DFT results

## amorphous SiO2 with 4.1 OH/nm², band of the O-H stretch of hydrogen-bonded OH bonded to Si (one mode per cell) at the reacting site after the step O-H* + O-HfCl3* → (O)2HfCl2* + HCl (earlier: HfCl4 binds at O-H and loses Cl as HCl), 1.5 nm² cell
DFT-PBEsol results
remark: such values missed their lab check in r2SCAN+rVV10; one small patch, and a learned potential made the glass; the product may have lower forms
harmonic wavenumber: 3345 cm-1

## one-third dissociated H2S monolayer on zinc-blende ZnS(110) (one molecule per surface Zn, fragments SH and H), band of the wag of SH2 bonded to Zn (the lower in wavenumber of 2 such; 3 modes per cell), 1.2 nm² cell
r2SCAN+rVV10 results
harmonic wavenumber (intensity-weighted mean): 505 cm-1
harmonic wavenumber with D in place of H: 368 cm-1

## Si-I, V_Si-C_Si, charge -1, Cs symmetry, local vibrational mode: the highest of 2
HSE06 at r2SCAN's lattice results
harmonic wavenumber (64-site cell, one k-point): 793 cm-1

## 4H-SiC in P6_3mc, N_i-Ti_Si, 4H polytype, charge -1, Cs symmetry, local vibrational mode: the highest of 4, an asymmetric C-N-Si stretch
RPBE at r2SCAN's lattice results
harmonic wavenumber: 1397 cm-1

## A-type La2O3, O_i-Zr_La, charge -1, C3 but nearly C3v symmetry, local vibrational mode: the highest of 2, an asymmetric Zr-O-O stretch
RPBE at r2SCAN's lattice results
remark: its lab check passed, but had no case like this
harmonic wavenumber: 724 cm-1

## wurtzite GaN, H_i-Zn_Ga, charge 0, C3v symmetry, local vibrational mode: the 3rd highest of 3, mostly of atoms other than the defect's H, in a phonon gap
RPBE at r2SCAN's lattice results
remark: its lab check passed, but had no case like this
harmonic wavenumber: 500 cm-1

## HfO2 in Pca21, N on O's site next to interstitial H, charge -2, at a 4-fold site of O, C1 symmetry, local vibrational mode: the highest of 3
HSE06 at r2SCAN's lattice results
harmonic wavenumber: 1543 cm-1

## 2H-MoS2 in P63/mmc, P on S's site next to interstitial H, 2H polytype, at the measured lattice, charge 0, C3v symmetry, local vibrational mode: the 2nd highest of 2, a bend or wag of H across its bond to P, 2-fold degenerate
DFT-PBEsol results
harmonic wavenumber: 562 cm-1

## gaseous WF(OH)⁺, quartet, cation of: fluoro(hydroxo)tungsten
ωB97X-D3(BJ) results
harmonic wavenumber (mode 1 of 6 in ascending order): 68 cm-1
harmonic wavenumber (mode 2 of 6 in ascending order): 624 cm-1
harmonic wavenumber (mode 3 of 6 in ascending order): 627 cm-1
harmonic wavenumber (mode 4 of 6 in ascending order): 772 cm-1
harmonic wavenumber (mode 5 of 6 in ascending order): 888 cm-1
harmonic wavenumber (mode 6 of 6 in ascending order): 3817 cm-1

## InGaZnO4 (indium gallium zinc oxide) in P2/m, V_O-N_O, Ga and Zn ordered in rows, charge +1, Cs symmetry, local vibrational mode: the only one
HSE06 at r2SCAN's lattice results
remark: its lab check passed, but had no case like this
harmonic wavenumber: 812 cm-1

## gaseous CHClI, name: chloroiodomethyl radical
ωB97X-D3(BJ) results
harmonic wavenumber (mode 1 of 6 in ascending order): 211 cm-1
harmonic wavenumber (mode 2 of 6 in ascending order): 267 cm-1
harmonic wavenumber (mode 3 of 6 in ascending order): 617 cm-1
harmonic wavenumber (mode 4 of 6 in ascending order): 897 cm-1
harmonic wavenumber (mode 5 of 6 in ascending order): 1210 cm-1
harmonic wavenumber (mode 6 of 6 in ascending order): 3258 cm-1

## wurtzite ZnO in P63mc, Mg on Zn's site, charge 0, C3v symmetry, local vibrational mode: the 2nd highest of 2, in a phonon gap
HSE06 at r2SCAN's lattice results
remark: its lab check passed, but had no case like this
harmonic wavenumber: 312 cm-1